Task: estimate the HSE06 result for Cd3 Mg2 S3 Se2 [R3m].
Answer: theoretical lowest direct band-gap energy E_dir 1.918 eV